DFT results

Tm4Rh7Ge6 in Im-3m, no. 229; r²SCAN; volume-specific absorption cross-section σ_abs/V of a small sphere in H₂O (400–700 nm): 13 μm²/μm³; volume-specific absorption cross-section σ_abs/V of a small sphere in H₂O (700–1350 nm): 4.1 μm²/μm³
Ca2WO5 in C2, no. 5; r²SCAN; electron effective mass m*: 3.40 mₑ
C13H13ClN4O6 in P-1, no. 2; r2SCAN+rVV10; electric field gradient (EFG) Vzz at chlorine nuclei: 1.08 ×10²¹ V/m²; EFG asymmetry parameter η at the Cl site: 0.12; magnitude of the Cl quadrupole coupling constant: 2.14 MHz; max. NQR freq. (Cl): 1.07 MHz
HfCuSiAs in P4/nmm, no. 129; r²SCAN (remark: metallic, and in good metals electrons carry most of the heat); electronic thermal conductivity LσT at 300 K (Wiedemann–Franz): 46 W/mK; B/G: 1.68; longitudinal speed of sound: 5.20 km/s; shear-wave speed cs: 3.00 km/s; mean sound velocity vm: 3.33 km/s; ΘD: 394 K; minimum lattice contribution to the thermal conductivity: 0.99 W/mK
LaEu3Al8 in R3m, no. 160; r²SCAN; mean atoms-in-molecules (AIM) basin volume for La: 23.7 Å^3; mean atoms-in-molecules (AIM) basin volume for Eu: 20.6 Å^3; mean atoms-in-molecules (AIM) basin volume for Al: 22.0 Å^3
Dy2Ti3Si4 in P41212; r²SCAN; Dy local moment (4f moments not included): 0.04 Bohr magnetons
Hg2C2S3I4 in P21/c, no. 14; r2SCAN + spin-orbit coupling; valence-band spin-splitting energy: 0.00 meV; spin-splitting coefficient αVB: 0.00 eV Å; conduction band spin-splitting energy: 0.00 meV; linear spin-splitting coefficient of the conduction band: 0.00 eV Å
ScZr2In in Cmcm, no. 63; r²SCAN; magnitude of the Zr quadrupole coupling constant: 8.73 MHz; max. NQR freq. (Zr): 2.54 MHz; electric field gradient (EFG) Vzz at indium nuclei: 0.90 ×10²¹ V/m²; EFG asymmetry parameter η at the In site: 0.01; magnitude of the In quadrupole coupling constant: 16.8 MHz; max. NQR freq. (In): 2.80 MHz
NaCuAsO4 in P21/c; r²SCAN; stiffness coefficient c46: 3.0 GPa
C28H30MnN6O8S2 in P-1; r2SCAN+rVV10; stiffness coefficient c11: 16.4 GPa; stiffness coefficient c12: 7.4 GPa; stiffness coefficient c13: 13.5 GPa; stiffness coefficient c22: 28.3 GPa; stiffness coefficient c23: 15.1 GPa; stiffness coefficient c33: 30.7 GPa
CaScAl4 in F-43m, no. 216; r²SCAN; average Bader charge of Ca: 1.24 e; average Bader charge of Sc: 1.37 e; average Bader charge of Al: -0.65 e
C12H18Cl2N2O2 in P-1, no. 2; r2SCAN+rVV10; first-neighbor distance r(H–O): 0.97 angstrom; first-neighbor distance r(C–H): 1.08 angstrom; first-neighbor distance r(C–N): 1.34 angstrom; shortest C–C distance: 1.37 angstrom; first-neighbor distance r(H–Cl): 2.14 angstrom
TaTe2Cl2 in C2/m; r2SCAN+rVV10; E_f: -0.85 eV atom⁻¹
NaSrInCl6 in P-31c, no. 163; r2SCAN+rVV10; average Bader charge of Na: 0.90 e; average Bader charge of Sr: 1.64 e; average Bader charge of In: 1.75 e; average Bader charge of Cl: -0.71 e
ReNCl4 in I4, no. 79; HSE; calculated bandgap energy: 1.90 eV
Bi3MnO7 in Pm, no. 6; r2SCAN+U; incompressibility: 92 GPa